| compound | space group | case | functional | calculated band gap [eV] | expt. |
|---|---|---|---|---|---|
| InGaS2 (indium gallium sulfide) | R3m, No. 160 | - | HSE06@PBE | 1.6 | - |
| ScAlO3 (scandium aluminate) | R32, No. 155 | - | DFT (PBEsol) | 4.3 | - |
| AlSb | F-43m | - | PBE+D3 | 1.3 | band gap = 1.62 eV (zincblende) |
| Co-Cu-Ni compound CoCuNi | P3m1, No. 156 | - | DFT (PBEsol) | 0.0 | - |
| Pt2TlZn | P4/mmm | - | DFT (PBEsol) | 0.0 | - |
| Na5LiS6 | Amm2 | at 2 GPa | r2SCAN meta-GGA | 1.0 | - |
| Ni3Sn2Sb2 (nickel tin antimonide) | Cm, No. 8 | -1.6% biaxial strain in the (001) plane | DFT (PBE) | 0.0 | - |
| Li3Ti8O16 (lithium titanium oxide) | P-4m2, No. 115 | -1.5% uniaxial strain along [001] | optB88-vdW | 0.0 | - |